First-principles data

Formula  System  Method  Remark  Spin moment change Δm_s of the FM slab on coating [μB per molecule]
bare Ni(111) substrate  ordered monolayer of the amine C6H7N (R-NH2 → RNH2*, R = phenyl), packing density 3.21 molecules/nm², 1 per supercell  rev-vdW-DF2  not checked against measurements; uncertain by about 0.2 μB  -0.2
bare Co(0001)  ordered monolayer of the carboxylic acid C8H8O2 (R-COOH → RCOO* + ½ H2, R = benzyl), 3.17 molecules per nm², 1 per cell  optB88-vdW on rev-vdW-DF2 geometries  not checked against measurements; uncertain by about 0.2 μB  0.0